Crystal  Space group  Case  Theory  Result  expt.
Zn3PtMg4Ba2  P4mm, No. 99  -  DFT-r2SCAN  energy of formation -0.32 eV/atom  -
UB8  R-3m, No. 166  -  DFT-PBE  density 7.52 g/cm³; energy above competing phases 282 meV/atom; cohesive energy 6.31 eV/atom; states at Fermi level 0.66 per eV per atom  -
Bi2LiCsS4  Cmcm, No. 63  -  DFT-PBE  net moment 0.00 μB/atom  -
CdBiTlTe3  R3m, No. 160  -  r2SCAN+rVV10  computed band gap 0.81 eV  -
SnZnY  P-6m2, No. 187  -  DFT-r2SCAN  energy of formation -0.62 eV/atom  -
vanadium diiodide (VI2)  P2/m, No. 10  -  r2SCAN+rVV10  largest atomic moment 2.68 μB; magnetisation 0.37 T; lead of parallel spins over the best other order 1 meV per magnetic atom  -
disodium oxide (Na2O)  I4/mmm, No. 139  -  DFT-r2SCAN  energy of formation -1.31 eV/atom  Na2O (Fm-3m): formation enthalpy -431 kJ/mol (298 K)
Be4La2O7  P312, No. 149  -  DFT-r2SCAN  volume 11.6 Å³/atom  -
Cs2TiS3  Cmcm  -  r2SCAN+rVV10  volume 30.6 Å³/atom  -
Pd6AuCd  P-6m2  (0001) surface  DFT-r2SCAN  surface energy 1.30 J/m2  -
Os2TiSi  Fm-3m  -  DFT-r2SCAN  net moment 0.00 μB/atom  -
YMg2Se2I3  C2/m  -  HSE06+D3  computed band gap 1.87 eV  -
HgCsP  P6_3/mmc, No. 194  -  r2SCAN+rVV10  net moment 0.00 μB/atom  -
LiBC  P63/mmc  -  diffusion Monte Carlo on cohesion (with LDA's fixed nodes)  cohesive energy by diffusion Monte Carlo 5.51 eV per atom  -
vanadium dioxide (VO2)  P4/nmm, No. 129  -  DFT-r2SCAN  net moment 0.00 μB/atom  -
Sc4MgTl2S8  P2/m, No. 10  -  r2SCAN+rVV10  volume 21.6 Å³/atom  -
WTaCo2Te2  R3m, No. 160  -  r2SCAN+rVV10  energy of formation -0.06 eV/atom  -
CuVF5  C2/c  -  r2SCAN+U  density 4.00 g/cm³; energy above competing phases 13 meV/atom  -
Heusler InPt2Sc  -  -  DFT-PBE  volume 18.0 Å³/atom  -
manganese(II) titanate (MnTiO3)  R3c, No. 161  start: HSE06  G₀W₀@HSE06  band gap by G0W0 from HSE06 3.98 eV; least direct gap within one spin by G0W0 from HSE06 4.00 eV; splitting of the conduction edge between the spins by G0W0 from HSE06 0.00 eV; splitting of the valence edge between the spins by G0W0 from HSE06 0.00 eV  -
V2ErB6  P6/mmm, No. 191  -  DFT-PBE  shear modulus 223.9 GPa; Young's modulus 511 GPa  -
AsTeO4F  P4/n  -  r2SCAN+D4  net moment 0.00 μB/atom  -
LaTiSbO6  P312  -  DFT-r2SCAN  density 5.48 g/cm³; energy above competing phases 8 meV/atom; cohesive energy 5.98 eV/atom  -
WTl4O5  Aea2, No. 41  -  DFT-r2SCAN  volume 24.4 Å³/atom  -